formula, space group, case, functional, ionisation energy [eV]
B2NP, R3m, "(11-20) facet, 5.8 Å thick film", DFT-PBEsol, 5.37